Computed values

1. FeNiAs in P-62m, no. 189, 120° spin structure: optB86b-vdW density of states within about 0.2 eV of the Fermi energy 0.776 states/eV per atom, maximum local spin moment 1.966 μ_B, energy relative to the FM-initialized state 11.64 meV per Fe atom
2. EuCa2Sn4 in Immm, no. 71: r²SCAN bulk elastic modulus 39 GPa
3. HfV2SnS8 in P2/m, no. 10, collinear AFM, moments changing sign from one (001) plane to the next: HSE06+D3(BJ) mean atomic volume 19.2 A^3/atom
4. MgGe6 in Cmcm, no. 63, keeping the NaGe6 lattice: PBEsol calculated energy band gap 0.00 eV
5. CuHg2AlSe4 in Cm, +1% uniaxial strain along [001]: HSE06 calculated energy band gap 0.60 eV
6. Li2MgCdSb2 in P-4m2, no. 115: HSE06 calculated energy band gap 1.58 eV
7. YCuZnAl2 in I4mm: WC density of states within about 0.2 eV of the Fermi energy 0.395 states/eV per atom
8. NaAlS2 in I-42d: RPA@r²SCAN E_f -1.57 eV/atom
9. C4H6O2Se2 in P-1, no. 2, keeping the C4H6O2S2 lattice: HSE06+D3 calculated energy band gap 2.83 eV
10. MgZn3Se4 in P-4m2, no. 115: r²SCAN bulk elastic modulus 61 GPa
11. α-krypton(II) fluoride: vdW-DF2 calculated energy band gap 2.25 eV
12. Gd2Fe2O3Se2 in I4/mmm, no. 139: PBEsol mean atomic volume 15.3 A^3/atom
13. InGaPAs in Pmm2, +1.6% biaxial strain in the (001) plane, other dimensions held: mBEEF calculated smallest direct gap 0.567 eV
14. Zr2MoAu in P4/mmm, no. 123: PBEsol lowest q = 0 optical phonon frequency ν_opt (minus sign if imaginary) 103.2 1/cm
15. Nb2Se3 in P2_1/m, no. 11, (100) plane strained biaxially by +3.6%: r²SCAN+SOC density of states within about 0.2 eV of the Fermi energy 0.505 states/eV per atom
16. Ga6N3P2As in Pmm2, no. 25: PBEsol+D3(BJ) density of states within about 0.4 eV of the Fermi energy 0.062 states/eV per atom